{"formula": "MgZn3O4", "sg": "Cm, #8", "xc": "derived from AMSET without the carriers' screening of phonons (r2SCAN's bands fitted to HSE06's, with spin-orbit coupling), and from the phonons' Boltzmann equation (r2SCAN+rVV10)", "p-type zT_max at 900 K with κ_lat extrapolated from 300 K": 0.071}
{"formula": "cristobalite-like GeSe2", "sg": "I-42d, #122", "xc": "derived from AMSET without the carriers' screening of phonons (r2SCAN's bands fitted to HSE06's, with spin-orbit coupling), and from the phonons' Boltzmann equation (r2SCAN+rVV10)", "p-type zT_max at 900 K with κ_lat extrapolated from 300 K": 0.5}
{"formula": "CaCd2O3", "sg": "Cmcm", "xc": "derived from AMSET without the carriers' screening of phonons (r2SCAN's bands fitted to HSE06's, with spin-orbit coupling), and from the phonons' Boltzmann equation (r2SCAN)", "p-type zT_max at 900 K with κ_lat extrapolated from 300 K": 0.214}
{"formula": "MgCdZn2Te4", "sg": "I-4, #82", "case": "temperature: 300", "xc": "derived from AMSET without the carriers' screening of phonons (r2SCAN's bands fitted to HSE06's, with spin-orbit coupling), and from the phonons' Boltzmann equation (r2SCAN)", "p-type zT_max at 900 K with κ_lat extrapolated from 300 K": 0.518}
{"formula": "Al2SiTe", "sg": "I-42d, #122", "xc": "derived from AMSET without the carriers' screening of phonons (r2SCAN's bands fitted to HSE06's, with spin-orbit coupling), and from the phonons' Boltzmann equation (r2SCAN+rVV10)", "p-type zT_max at 900 K with κ_lat extrapolated from 300 K": 0.55}
{"formula": "Sr2Cu2ZrS5", "sg": "C2/m, #12", "xc": "derived from AMSET without the carriers' screening of phonons (r2SCAN's bands fitted to HSE06's, with spin-orbit coupling), and from the phonons' Boltzmann equation (r2SCAN)", "p-type zT_max at 900 K with κ_lat extrapolated from 300 K": 0.65}
{"formula": "wurtzite-derived Mg2PN3", "xc": "derived from AMSET without the carriers' screening of phonons (r2SCAN's bands fitted to HSE06's, with spin-orbit coupling), and from the phonons' Boltzmann equation (r2SCAN+rVV10)", "p-type zT_max at 900 K with κ_lat extrapolated from 300 K": 0.062}
{"formula": "TiGe2O6", "sg": "C2/c, #15", "xc": "derived from AMSET without the carriers' screening of phonons (r2SCAN's bands fitted to HSE06's, with spin-orbit coupling), and from the phonons' Boltzmann equation (r2SCAN)", "p-type zT_max at 900 K with κ_lat extrapolated from 300 K": 0.1335}